GGA-PBEsol run on FePt₄Zn in P4/mmm, #123 finished: bulk modulus = 240 GPa
GGA-PBEsol run on Hf₂ZrSiC₄ in P3m1, #156 finished: bulk modulus = 163 GPa
SevenNet-0+D3(BJ) (machine-learned potential) run on ordered Hg₀.₂₅Zn₀.₇₅Se in Cm, #8 finished: bulk modulus = 58 GPa
GGA-PBEsol run on Fe4GaAl5 in P4/mmm finished: bulk modulus = 151 GPa
GGA-PBEsol run on barium hexafluorosilicate in Fm-3m, #225 finished: bulk modulus = 49 GPa
GGA-PBEsol run on ordered Ga₀.₃₇₅Al₀.₆₂₅Sb in R3m, #160 finished: bulk modulus = 53 GPa
PET-MAD-S 1.6 (machine-learned potential) run on LaCu₂P₂ in I4/mmm, #139 finished: bulk modulus = 88 GPa
GGA-PBEsol run on WPd₁₂Sn₃ in P4/mmm, #123 finished: bulk modulus = 192 GPa
SevenNet-0 (machine-learned potential) run on VIr₂Se₆ in C2/m, #12 finished: bulk modulus = 82 GPa
SevenNet-l3i5 (machine-learned potential) run on ordered YSc₃Sb₁.₅As₂.₅ in Imm2, #44 finished: bulk modulus = 71 GPa
MACE-MPA-0 (machine-learned potential) run on FePt2Ni in C2/m finished: bulk modulus = 217 GPa
DFT-LDA run on Ga₂AlAs₃ in C2, #5 finished: bulk modulus = 75 GPa